hydroxylated (1̄11) surface of monoclinic ZrO₂ with 4.5 bridging OH groups per nm², C atom (bonded to 2 C and O) of intact adsorbed hexafluoroacetylacetone (enol), at a coverage of 0.75/nm² by r²SCAN ΔSCF on r²SCAN+rVV10 geometries (remark: its lab check passed, but had no case like this; at best metastable, as a reacted form is lower; a bond of the surface opens) => C 1s XPS peak position on a binding-energy scale zeroed at the adsorbate-free surface's vacuum level and calibrated with one measured line 291.94 eV
monoclinic gallium oxide, P-for-O substitution (P_O), charge 0, spin 1/2, on the O site with 3 Ga at a mean 1.91 Å, about Cs symmetry, nucleus: Ga with 4 O at 1.84 to 1.87 Å, 3.06 Å from the atom with the most spin, mean of 2 alike by r²SCAN on HSE06 geometries (remark: this charge is never the stable one) => ⁶⁹Ga nuclear quadrupole coupling eQV_zz/h 18.1 MHz, integrated spin magnetization in the atom's Voronoi volume 0.009 electrons
gas-phase reaction TaMe5 + HF → TaMe4F + CH4 by PBE0-D3(BJ) (remark: not checked against measurements; the reactants first form a complex; the barrier from the reactants' complex may be much higher) => ΔH^‡ at 298 K for one step, referenced to isolated reactants -9.8 kJ mol⁻¹, ΔS^‡ of the elementary step at 298 K and 1 bar, vs. separated reactants -148 J/(mol K)
4H-SiC (space group P63mc), N on C's site next to interstitial O, in its lowest form at each charge by HSE (remark: not checked against measurements) => ΔV_rel (q = +1, EF = EV) 6.8 Å³, relaxation volume for q = +1, EF at the CBM 7.1 Å³, slope of defect formation energy vs. (001) biaxial tensile strain, charge state +1, Fermi level at VBM -324 meV/%, lowest slope of formation energy vs. tensile strain among defect orientations, uniaxial stress along [100], charge +1, Fermi level at the valence band maximum -199 meV/%, maximum strain derivative of the defect formation energy over orientations, uniaxial tension along [100], charge state +1, Fermi level at the VBM 14 meV/%
silicon (space group Fd3̄m), Si recoil, E_PKA = 17.2 eV, single run, coordination 4 Si, 144-atom box, 0 K, recoil angle ≈3° to [210] and 38° to a PKA-to-neighbor bond vector, impact parameter b = 1.4 Å for Si 3.6 Å ahead by r²SCAN molecular dynamics (remark: from the last frame, without relaxing) => final number of silicon vacancies (V_Si) 1, total number of atoms left in interstitial, off-lattice or antisite positions 1, number of atoms relocated to another lattice site of their own species 2, final displacement of the primary knock-on atom 4.4 angstrom
bare Rh(111), C atom (bonded to 2 H and 2 C) of intact adsorbed EtCOOH, coverage 1.01 per nm² by PBEsol ΔSCF on r²SCAN+rVV10 geometries (remark: not checked against measurements; the hole is probably overscreened in this small cell; a charge-transfer final state, so the main line may lie higher) => core-level C 1s binding-energy shift (relative to C bonded to 2 H and 2 C in gaseous EtCOOH, after adding the adsorbate-free surface's work function) -0.47 eV
polar o-Hf₀.₅Zr₀.₅O₂ with 6.25% of the cations replaced by Ga and 1.56% of the O sites left vacant as compensation, (111) growth plane, +2% biaxial strain, disorder represented by a single quasi-random Hf₁₅Zr₁₅Ga₂O₆₃ supercell by r²SCAN+rVV10 (remark: not checked against measurements) => calculated band gap (counting any defect levels) 3.92 eV
OH/Al₃Ti(110) adlayer system with Al termination, surface cell area 1.4 nm² by RPBE//rev-vdW-DF2 (remark: not checked against measurements; lies above a mixture of thinner and denser layers in rev-vdW-DF2) => mean formation energy per adsorbate at 2.1 per nm², against H₂O(g) and H₂(g) -0.96 eV, mean formation energy per adsorbate at 4.3 per nm², against H₂O(g) and H₂(g) -0.94 eV
gaseous Zn(iPr)2, name: diisopropylzinc by B2GP-PLYP-D3(BJ)//ωB97X-D3(BJ) => vertical ionization energy 8.07 eV
CH₃NC(CH₃)NCH₂* + O* → CH₃NC(CH₃)NCH* + OH* on Ir(111) by harmonic transition-state theory on optB88-vdW//rev-vdW-DF2 (remark: the same calculation in rev-vdW-DF2 missed its lab check on barriers) => log10 of the forward rate coefficient in s⁻¹ per surface site at 200 °C, for unit coverages of the reactants -0.3, log10 of the forward rate coefficient in s⁻¹ per surface site at 300 °C, for unit coverages of the reactants 2.0, log10 of the forward rate coefficient in s⁻¹ per surface site at 400 °C, for unit coverages of the reactants 3.7, log10 of the reverse rate constant in s⁻¹ at 300 °C, per site at unit coverages 5.4
peroxo species hosting self-trapped holes (charge state +2) in amorphous In-Ga-Zn-O (cation composition 2:3:1), residing within a few Å of an O atom with states at the top of the valence band, original first shell: Ga at 1.90 Å, Zn at 1.96 Å, In at 2.09 Å by HSE (remark: a learned potential made the glass; not checked against measurements, and a related check on crystals missed; one site in one model) => (2+/0) transition level below the conduction band 1.83 eV, (2+/0) transition level above the valence band 1.00 eV
full-Heusler SnZrNi₂, r2SCAN-optimized geometry by r²SCAN + Boltzmann transport with a constant mean free path (remark: this method missed its lab check) => 295 K Hall concentration (unsigned, from the mean Hall coefficient) 1.91 ×10²² cm⁻³, Hall mobility μH at 295 K per nanometer of mean free path 2.39 cm2/V·s